Calculated properties

- indium phosphate (space group No. 62): r2SCAN minimum phosphorus–oxygen bond distance d_min 1.52 Å, minimum indium–oxygen bond distance d_min 2.06 Å
- alpha-cesium tin bromide: r2SCAN+rVV10 minimum tin–bromine bond distance d_min 2.89 Å, minimum cesium–bromine bond distance d_min 4.08 Å
- Fe(C4H4N8)(SCN)2·2H2O (space group No. 2): r2SCAN+rVV10 minimum oxygen–hydrogen bond distance d_min 0.98 Å, minimum carbon–hydrogen bond distance d_min 1.08 Å, minimum carbon–nitrogen bond distance d_min 1.17 Å, shortest N–N distance 1.25 Å, minimum carbon–sulfur bond distance d_min 1.63 Å, minimum iron–nitrogen bond distance d_min 1.90 Å
- AlPSe4 (space group No. 112): r2SCAN+rVV10 minimum phosphorus–selenium bond distance d_min 2.23 Å, minimum aluminum–selenium bond distance d_min 2.40 Å
- KScS2O8 (space group No. 164): r2SCAN minimum sulfur–oxygen bond distance d_min 1.44 Å, minimum scandium–oxygen bond distance d_min 2.07 Å, minimum potassium–oxygen bond distance d_min 2.99 Å
- CrMgCa2N4 (space group No. 31): r2SCAN minimum chromium–nitrogen bond distance d_min 1.70 Å, minimum magnesium–nitrogen bond distance d_min 2.02 Å, minimum calcium–nitrogen bond distance d_min 2.25 Å
- BaRh2SnAs (space group I4mm): r2SCAN minimum rhodium–arsenic bond distance d_min 2.41 Å, minimum rhodium–tin bond distance d_min 2.62 Å, minimum barium–arsenic bond distance d_min 3.45 Å
- Ba2CrTaS6 (space group R-3m): r2SCAN minimum chromium–sulfur bond distance d_min 2.40 Å, minimum tantalum–sulfur bond distance d_min 2.42 Å, minimum barium–sulfur bond distance d_min 3.36 Å
- Bi2Pb2Se5 (space group No. 164): r2SCAN+rVV10 minimum bismuth–selenium bond distance d_min 2.86 Å, minimum lead–selenium bond distance d_min 3.04 Å
- Nb2TiUO10 (space group No. 70): r2SCAN minimum niobium–oxygen bond distance d_min 1.78 Å, minimum uranium–oxygen bond distance d_min 1.78 Å, minimum titanium–oxygen bond distance d_min 1.92 Å
- V3BiO9 (space group No. 20): r2SCAN minimum vanadium–oxygen bond distance d_min 1.63 Å, minimum bismuth–oxygen bond distance d_min 2.24 Å
- SnZnAg2Te2S2 (space group No. 42): r2SCAN+rVV10 minimum zinc–sulfur bond distance d_min 2.37 Å, minimum tin–sulfur bond distance d_min 2.49 Å, minimum silver–sulfur bond distance d_min 2.51 Å, minimum zinc–tellurium bond distance d_min 2.64 Å
- MnCe2N3 (space group No. 71): r2SCAN minimum manganese–nitrogen bond distance d_min 1.89 Å, minimum cerium–nitrogen bond distance d_min 2.37 Å
- lanarkite (monobasic lead sulfate): r2SCAN minimum sulfur–oxygen bond distance d_min 1.48 Å, minimum lead–oxygen bond distance d_min 2.29 Å
- PZT 40/60 (space group No. 25): r2SCAN minimum titanium–oxygen bond distance d_min 1.74 Å, minimum zirconium–oxygen bond distance d_min 1.96 Å, minimum lead–oxygen bond distance d_min 2.46 Å
- lead(II) oxide (space group No. 39): r2SCAN+rVV10 minimum lead–oxygen bond distance d_min 2.22 Å
- Zn2Ge3O8 (space group No. 12): r2SCAN minimum germanium–oxygen bond distance d_min 1.85 Å, minimum zinc–oxygen bond distance d_min 1.95 Å
- ordered Ba0.5Ca0.5Te2 (space group No. 125): r2SCAN+rVV10 shortest Te–Te distance 2.79 Å, minimum calcium–tellurium bond distance d_min 3.31 Å, minimum barium–tellurium bond distance d_min 3.56 Å
- MnF4 (space group I41/a): r2SCAN+U minimum manganese–fluorine bond distance d_min 1.70 Å
- W3Ba2O10 (space group No. 12): r2SCAN+U minimum tungsten–oxygen bond distance d_min 1.79 Å, minimum barium–oxygen bond distance d_min 2.66 Å
- γ-CoV2O6 (space group P-1): r2SCAN+U minimum vanadium–oxygen bond distance d_min 1.61 Å, minimum cobalt–oxygen bond distance d_min 1.99 Å
- AlSiO3 (space group No. 162): r2SCAN minimum silicon–oxygen bond distance d_min 1.66 Å, minimum aluminum–oxygen bond distance d_min 1.89 Å
- LiO3 (space group Imm2): r2SCAN shortest O–O distance 1.34 Å, minimum lithium–oxygen bond distance d_min 2.14 Å
- Ca3LaTi4O12 (space group Pm): r2SCAN+U minimum titanium–oxygen bond distance d_min 1.94 Å, minimum calcium–oxygen bond distance d_min 2.35 Å, minimum lanthanum–oxygen bond distance d_min 2.42 Å